DFT results

r2SCAN+rVV10 run on ordered In0.75Ga0.25Se0.75S0.25, 2D sheet (remark: doubtful) finished: ionization energy = 6.34 eV
DFT (PBEsol) run on (11-20)-oriented ordered Mg0.5Hg0.25Zn0.25S surface [P3m1, No. 156], 9.9 Å thick finished: ionization energy = 5.87 eV
r2SCAN+rVV10 run on lutetium scandium oxide (LuScO3) [Pnma, No. 62], (001) surface plane, 10.6 Å thick finished: ionization energy = 5.96 eV
TM run on Sn5SSe4 [I4/mmm], (100) surface, 8.4 Å film finished: ionization energy = 4.60 eV
DFT (PBEsol) run on (100)-oriented BaAg2SiS2Te2 surface [C2, No. 5], 14.2 Å thick (remark: doubtful: the cells may differ in a second way, such as a distortion that only some of them made, so their differences needn't come from the stated change) finished: ionization energy = 5.05 eV
r2SCAN+rVV10 run on ordered WSe0.5Te1.5 [P2/m, No. 10], 2D sheet, 4 ML finished: ionization energy = 4.64 eV
DFT (PBEsol) run on (110)-oriented fergusonite yttrium orthotantalate surface [C2/c, No. 15], 9.5 Å thick finished: ionization energy = 5.34 eV
DFT (LDA) run on (010)-oriented HfH2Se2 surface [C2/m, No. 12], 11.4 Å thick finished: ionization energy = 5.86 eV
DFT (r2SCAN) run on (010)-oriented Li2PbGeS3Se surface [Cm, No. 8], 13.8 Å thick finished: ionization energy = 5.31 eV
sX-LDA run on (11-20)-oriented BaSrBiAt surface [R3m, No. 160], 5.0 Å thick finished: ionization energy = 3.87 eV
vdW-DF3-opt2 run on InSiTe3, 2D sheet finished: ionization energy = 5.48 eV
DFT (r2SCAN) run on (010)-oriented Li5ReN4 surface [Pmmn, No. 59], 6.7 Å thick finished: ionization energy = 4.09 eV
hybrid DFT (HSE06) run on Hf2SSe3, sheet finished: ionization energy = 6.32 eV
r2SCAN+D3(BJ) run on Zr2TiS4Se2 [Cm], sheet, 1 layer (remark: doubtful) finished: ionization energy = 6.12 eV
HSE12s run on lithium chloride (LiCl) [P6_3/mmc, No. 194], (10-10) surface plane, 12.3 Å thick finished: ionization energy = 8.65 eV
DFT (LDA) run on (100)-oriented AgTeI surface [C2/m, No. 12], 10.9 Å thick finished: ionization energy = 5.48 eV
MVS run on SiSbSe3 [R-3, No. 148], 2D sheet, 2 ML finished: ionization energy = 5.54 eV
DFT (r2SCAN) run on digallium trisulfide (Ga2S3) [Cm, No. 8], (010) surface plane, 5.5 Å thick finished: ionization energy = 5.83 eV
r2SCAN+rVV10 run on CoSeBr [C2/m, No. 12], 2D sheet, 2 ML finished: ionization energy = 5.77 eV
hybrid DFT (HSE06) run on (100)-oriented HfSi2C3 surface [Imm2, No. 44], 8.0 Å thick finished: ionization energy = 4.74 eV
DFT (LDA) run on TlIO4 [I41/a], (001) surface, 12.6 Å film finished: ionization energy = 7.44 eV
HISS run on (100)-oriented CuSn2GaO4 surface [C2/m, No. 12], 16.9 Å thick finished: ionization energy = 5.25 eV
DFT (r2SCAN) run on ordered HfPtS1.5Se2.5, neutral selenium vacancy (site 3 of 3) in a sheet, 36-atom supercell (remark: doubtful) finished: ionization energy = 5.82 eV
DFT (LDA) run on thallium monochloride (TlCl) [Fm-3m, No. 225], (001) surface plane, 12.7 Å thick finished: ionization energy = 5.83 eV
DFT (r2SCAN) run on KAsF6 [C2/m], (001) surface, 16.8 Å film finished: ionization energy = 10.18 eV
DFT (PBEsol) run on (11-20)-oriented CdTiTeO6 surface [P312, No. 149], 7.7 Å thick finished: ionization energy = 7.38 eV
DFT (PBEsol) run on (11-20)-oriented CsPbTlCl6 surface [P312, No. 149], 3.6 Å thick finished: ionization energy = 6.73 eV
DFT (PBEsol) run on MgPSe3, sheet finished: ionization energy = 5.91 eV
HLE16 run on (100)-oriented Hf2N2Se surface [Immm, No. 71], 3.6 Å thick finished: ionization energy = 6.20 eV
DFT (LDA) run on ordered InTe0.5S0.5, 2D sheet (remark: doubtful) finished: ionization energy = 5.93 eV
r2SCAN+D3(BJ) run on Ga6Se5S [Cm], sheet, 2 layers (remark: doubtful) finished: ionization energy = 5.82 eV
DFT (LDA) run on scandium(III) bromide (ScBr3), selenium at the bromine position in a sheet, doped with 16.7% selenium (remark: doubtful) finished: ionization energy = 6.62 eV